| Formula | Symmetry | Functional | Mass per unit volume [g/cm³] | Mean NN distance [Å] | Lattice parameter a [Å] | b [Å] | Unit-cell edge length c [Å] | Angle between the a and c axes of the conventional cell [deg] |
|---|---|---|---|---|---|---|---|---|
| SSeTeZn3 | Cc | r²SCAN | 5.146 | 2.411 | 7.008 | 12.13 | 6.997 | 109.4 |